First-principles data

At the SevenNet-0 (machine-learned potential) level, InAlN2 in #8 shows an atomic volume of 13 Å³ per atom.
According to PBEsol, MgCdZnO3 in #156 (+2% (11-20) biaxial strain, out-of-plane dimension fixed) (remark: doubtful) has an average ε_∞ of 5.277 and a static refractive index n(0) averaged over directions of 2.297.
According to PBE+D3(BJ), CdI2-type MgBr2 in #164 has a calculated density of 3.858 g/cm^3, a mean nearest-neighbour distance of 2.672 Å, an a-axis length of 3.818 Å, a cell parameter along the c axis of 6.278 Å and a ⟨d⟩ from the Br site to its 3 NNs of 2.672 Å. In experiments on it, the density is 3.72 g/cm³ (given as specific gravity) and a = 3.82 Å (CdI2 type).
At the PET-OMat-S (machine-learned potential) level, Pb2GaVO6 in #123 shows an arithmetic mean of the Voigt and Reuss shear moduli of 76.27 GPa, an aggregate Young's modulus Y (VRH) of 196.1 GPa, a C11 of 245.5 GPa, a C12 of 118.4 GPa, a C13 of 110.6 GPa and a C33 of 208.3 GPa.
According to PET-OMat-S (machine-learned potential), GaAl4As5 in #160 (remark: without LO-TO splitting) has a highest optical phonon frequency at Γ of 375 cm-1.
According to SCAN, Si2GeSn in #115 has a calculated min. direct gap of 0.477 eV.
At the LAK level, PbTaSbO6 in #216 (remark: doubtful) shows a harmonic mean of the directional hole effective masses of 1.624 m_0.
At the r²SCAN level, ScBAl2N4 in #6 shows a calculated min. direct gap of 3.600 eV.
According to HSE06@PBE, Ba3SrTaNbO9 in P3m1 has a calculated band gap of 5.0 eV.
According to PBEsol, TiTaCo2Al8 in Imm2 (+1% biaxial strain in the (001) plane) has a N(E) within ~0.4 eV of E_F of 0.679 states/eV per atom, an electron spin polarization in an energy window around E_F of 0.73 %, a maximum spin magnetic moment on a single atom of 0.196 Bohr magnetons, an energy difference ΔE with respect to the unstrained lattice of 2.035 meV/atom and a ⟨σ_∥⟩ (tension positive) of 2.279 GPa.
At the PET-MAD-S 1.6 (machine-learned potential) level, Sn3C2Ge in #36 shows a bulk modulus of 93 GPa.
At the PET-MAD-S 1.6 (machine-learned potential) level, a two-dimensional crystal of HfO2 (+1.2% in-plane biaxial strain) (remark: without LO-TO splitting) shows a highest optical phonon frequency at Γ of 554 cm-1.